DFT results

Compound  Space group  System  Theory  Remark  E_f [eV]
hexagonal Ag₃Li₃Ga₂  P6̄m2  neutral Ga vacancy (site 2 of 2), pure-element reservoirs, 24-atom supercell  GGA-PBEsol  -  0.93
orthorhombic PdZnAl₄  I222  neutral Pd-on-Zn antisite, in-plane strain: -1.2% biaxial, plane: (100), cell size: 24 atoms, μ_i = μ_i(pure element)  GGA-PBE  -  -1.55
trigonal NbWS₃Te  P3m1  neutral W-on-Nb antisite, pure-element reservoirs, 24-atom supercell  rev-vdW-DF2  doubtful: it includes the strain energy of another functional's geometry  0.92
NbMoS2Se2  P-6m2  neutral Mo-on-Nb antisite, 24-atom cell, from the pure elements  rev-vdW-DF2  doubtful: it includes the strain energy of another functional's geometry  0.51
monoclinic ordered Cd₀.₈Hg₀.₂S  Cm  neutral S vacancy (site 2 of 5), pure-element reservoirs, 30-atom supercell  PET-OMAD-S (machine-learned potential)  -  1.55
C  I41/amd  neutral H interstitial, under -1% of biaxial strain in the (001) plane, 32-atom cell, from the pure elements  GGA-PBE  doubtful: it includes the strain energy of another functional's geometry  5.74
cubic LiMgPtSn  F4̄3m  neutral Li vacancy, pure-element reservoirs, 32-atom supercell  GGA-PBEsol  -  0.50
trigonal Ga₄Al₂N₅P  P3m1  neutral Ga vacancy (site 4 of 4), pure-element reservoirs, 36-atom supercell  DFT-LDA  doubtful: it includes the strain energy of another functional's geometry  5.57